Calculated properties

* La-Os compound La2Os [Pnnm], (011) surface: DFT (PBE) (remark: perhaps lowered by a distortion) surface energy per unit area 0.78 J/m^2
* Ba-Ni-Cu compound Ba3NiCu [P-6m2], (0001) surface: r2SCAN+rVV10 surface energy per unit area 0.35 J/m^2
* cesium calcium tin chloride Cs3CaSnCl7 [I4mm], (100) surface: r2SCAN+rVV10 surface energy per unit area 0.22 J/m^2
* thorium platinum germanide ThPt2Ge2 [P4/nmm], (102) surface: r2SCAN+rVV10 surface energy per unit area 1.54 J/m^2